Simulation summary

[r2SCAN] a-InGaZnO4 (low density, 5.53 g/cc), O atom (bonded to 1 Ga and 3 Zn; 4.00 Å from the defect) at an O vacancy holding two H (charge 0; as two H on metals; the missing O was bonded to 2 In and 1 Zn; nearest metals In at 2.0 Å, Zn at 2.1 Å, In at 2.1 Å, Zn at 3.6 Å and Zn at 3.6 Å) (remark: not checked against measurements; a learned potential made the glass; with the core hole its sign may differ): initial-state chemical shift of the O 1s binding energy from its mean in the defect-free film = 0.01 eV, initial-state contribution to the O 1s binding energy shift, referenced to the same atom with no defect present = 0.05 eV